Calculated properties

When Sr<sub>2</sub>MoAgO<sub>6</sub> in C2/m is calculated with DFT-PBEsol, the theoretical E<sub>gap</sub> is 0.00 eV.
We ran HISS on LiNbIrAl in P-42m (remark: doubtful: it includes the strain energy of another functional's geometry) and found that its ΔE relative to the F-43m configuration is 138.1 meV per atom.
We ran rVV10 on RbTaCl6 in Cmme (at 2.5 GPa) and found that its length of lattice vector a is 9.043 Å, its lattice parameter b is 12.30 Å, its length of lattice vector c is 7.242 Å, its crystallographic density D<sub>x</sub> is 3.951 g/cm3, its average nearest-neighbor distance is 2.600 Å and its Cl-site bond distance averaged over the first neighbor shell is 2.794 Å.
We ran HLE17 on Ca<sub>2</sub>CdO<sub>2</sub>I<sub>2</sub> in C2/m and found that its photon energy at which the absorption coefficient reaches 10 μm⁻¹ is 4.360 eV, its reflectivity at 589 nm is 11.78 %, its RI at 589 nm is 2.045, its imaginary part of the refractive index at 589 nm is 0.000, its RI at 193 nm is 2.457 and its imaginary part of the refractive index at 193 nm is 1.518.
When tetragonal Ba2IrHgN in P4/mmm is calculated with MACE-MPA-0 (machine-learned potential), the lowest ω<sub>opt</sub>(Γ) (< 0 if imaginary) is 14.70 cm⁻¹.
When ScGe<sub>3</sub>O<sub>6</sub>H<sub>3</sub> in R3m is calculated with B3LYP, the theoretical E<sub>gap</sub> is 3.50 eV.
We ran r2SCAN+D3(BJ) on LiAgAl<sub>2</sub>Se<sub>4</sub> in I-4 (on the lattice of LiAgGa2Se4) and found that its theoretical E<sub>gap</sub> is 2.66 eV.
When CsLi<sub>2</sub>Cl<sub>3</sub> in P-4m2 (on the lattice of CsLi2Br3) is calculated with SevenNet-0 (machine-learned potential), the bulk modulus K is 5 GPa.
When LiSn<sub>2</sub>Cl<sub>5</sub> in P1 (+2% biaxial strain in the (001) plane) is calculated with DFT-PBEsol, the length of lattice vector a is 5.650 Å, the lattice parameter b is 6.634 Å, the length of lattice vector c is 6.769 Å, the crystallographic density D<sub>x</sub> is 3.178 g/cm3, the average nearest-neighbor distance is 2.550 Å and the shortest Cl–neighbor distance in the first coordination shell is 2.428 Å.
When BaYAg<sub>4</sub> in F-43m is calculated with DFT (r2SCAN), the D(E) averaged from about 0.2 eV below to about 0.2 eV above E<sub>F</sub> is 0.714 states/eV per atom.
We ran DFT-PBEsol on InAl4P4As in R3m and found that its volume per atom is 21.9 Å^3/atom.
We ran MACE-MPA-0 (machine-learned potential) on rhombohedral barium titanium oxide and found that its formation energy is -3.23 eV/atom. When BaTiO3 (P4mm) is measured, the formation enthalpy is -3.4405 eV/atom (298 K).